Simulation summary

| Formula | Space group | Theory | Result | measured |
|---|---|---|---|---|
| MgV4O4(PO4)4 | P-1 | r2SCAN+U shifted to the HSE06 gap | n(0) 2.13; high-frequency dielectric constant 4.53; real part of the complex refractive index at 589 nm 2.26; birefringence in the long-wavelength limit 0.241; birefringence at a wavelength of 589 nm 0.286; energy at which direct absorption first reaches 1 per micrometre 2.60 eV | - |
| C6H10N3O6PZn | P-1 | r2SCAN+rVV10 | VB1–VB2 splitting 0.03 eV | - |
| Cs3Pb2CuF9 | C2/m | r2SCAN meta-GGA | conduction-band effective mass at 3° from [101] 2.8 m_e; electron m* (∥ b) 6.2 m_e; conduction-band effective mass at 16° from [10−1] 42 m_e | - |
| CsAsSe3 | P21 | r2SCAN+rVV10 | VB1–VB2 splitting 0.11 eV | - |
| Cs3NbTe2S2 | Fmm2 | r2SCAN+rVV10 | shear modulus μ 4.9 GPa; E-modulus 13.2 GPa; negative ratio of transverse to axial strain 0.35; crystallographic density Dx 3.98 g/cm^3; bulk modulus of elasticity 14.4 GPa; Ranganathan–Ostoja-Starzewski anisotropy index 7.2 | - |
| Ba2LaAg2TaO8 | P4/mmm | r2SCAN meta-GGA | Ag 4d partial density of states at the Fermi level per eV per Ag atom 0.31; Ba 5d partial density of states at the Fermi level per eV per Ba atom 0.002; La 5d partial density of states at the Fermi level per eV per La atom 0.015; La 4f partial density of states at the Fermi level per eV per La atom 0.007; Ta 5d partial density of states at the Fermi level per eV per Ta atom 0.002; O 2p partial density of states at the Fermi level per eV per O atom 0.083 | - |
| Y5Ru | P4/mmm | r2SCAN meta-GGA | unscreened Drude plasma frequency ħω_p 1.71 eV; minimum unscreened ħω_p over polarizations 1.32 eV; energy of the lowest-lying plasmon 11.83 eV; plasmonic quality factor −ε1/ε2 at 633 nm 0.05; solar absorptance of an opaque sample 44 %; luminous transmittance of a 10 nm thick film 30 % | - |
| barium hexaferrite (BaFe12O19) | - | r2SCAN+U | C11 318 GPa; C12 146 GPa; C13 112 GPa; C33 271 GPa; C44 72.5 GPa | - |
| Ag2ZnSnTe2S2 | Fmm2 | r2SCAN+rVV10 | shear modulus μ 14.7 GPa; E-modulus 40.4 GPa; negative ratio of transverse to axial strain 0.38; crystallographic density Dx 5.57 g/cm^3; bulk modulus of elasticity 53.7 GPa; Ranganathan–Ostoja-Starzewski anisotropy index 1.2 | - |
| BaLa4Ti4O15 | P-3c1 | r2SCAN + SOC | spin-splitting energy ΔE (VB) 0.00 meV; valence-band spin-splitting constant 0.00 eV Å; magnitude of the conduction-band spin splitting 0.00 meV; conduction-band spin-splitting coefficient α 0.00 eV Å | - |
| AgMnRhCl6 | P-31c | r2SCAN+U | splitting between the top valence band and the next same-spin band 0.00 eV | - |
| U2Co21B6 | Fm-3m | r2SCAN meta-GGA | occupation n_6d per U atom 3.8; band center ε_6d − EF of occupied U states -3.83 eV; occupation n_5f per U atom 2.9; band center ε_5f − EF of occupied U states -1.97 eV; occupation n_3d per Co atom 7.8; band center ε_3d − EF of occupied Co states -2.59 eV | - |
| Zr3NiS | Pnma | r2SCAN meta-GGA | absolute value of eQV_zz/h at the sulfur nucleus 3.48 MHz; highest ν_NQR(S) 1.96 MHz | - |
| KLiZnSe2 | I-4m2 | r2SCAN meta-GGA | electron effective mass 0.23 m_e | - |
| Ca9Y3Co4O24 | P1 | r2SCAN+U | average atomic basin volume of calcium from Bader analysis 11.4 Å^3; average atomic basin volume of yttrium from Bader analysis 12.3 Å^3; average atomic basin volume of cobalt from Bader analysis 6.4 Å^3; average atomic basin volume of oxygen from Bader analysis 13.9 Å^3 | - |
| Y5Ru4Rh | P4/mmm | r2SCAN meta-GGA | occupation n_4d per Y atom 2.0; band center ε_4d − EF of occupied Y states -1.88 eV; occupation n_4d per Ru atom 7.5; band center ε_4d − EF of occupied Ru states -1.43 eV; occupation n_4d per Rh atom 8.4; band center ε_4d − EF of occupied Rh states -2.15 eV | - |
| Sc5AgZn4 | P4/mmm | r2SCAN meta-GGA | C11 122 GPa; C12 63.4 GPa; C13 65.5 GPa; C33 120 GPa; C44 68.8 GPa; C66 69.2 GPa | - |
| Cs2Cu2ZrS4 | C222 | r2SCAN meta-GGA | r²SCAN bandgap excluding SOC 2.20 eV | - |
| Ba2CaLaS4 | P2/m | r2SCAN+rVV10 | average atomic basin volume of barium from Bader analysis 27.2 Å^3; average atomic basin volume of calcium from Bader analysis 14.1 Å^3; average atomic basin volume of lanthanum from Bader analysis 22.2 Å^3; average atomic basin volume of sulfur from Bader analysis 33.0 Å^3 | - |
| InF3 | R-3c | r2SCAN shifted to the HSE06 gap | n(0) 1.47; high-frequency dielectric constant 2.15; real part of the complex refractive index at 589 nm 1.48; birefringence in the long-wavelength limit 0.004; birefringence at a wavelength of 589 nm 0.004; Abbe no. 73 | refractive index = 1.453 (at 589 nm, only one index listed) |
| MgMnTeO6 | P-31c | r2SCAN+U | splitting between the top valence band and the next same-spin band 0.05 eV | - |
| Au2Ge2Bi | I4/mmm | r2SCAN meta-GGA | color coordinate L* 90; CIE 1976 a* coordinate -2; yellowness (b*) 1; CIE 1976 a,b chroma 3 | - |
| MgZn2P2 | P-3m1 | r2SCAN meta-GGA | shear modulus μ 43.6 GPa; E-modulus 111 GPa; negative ratio of transverse to axial strain 0.27; crystallographic density Dx 4.17 g/cm^3; bulk modulus of elasticity 79.5 GPa; Ranganathan–Ostoja-Starzewski anisotropy index 0.71 | - |
| Mg2RuSn | P63/mmc | r2SCAN meta-GGA | K0 91 GPa | - |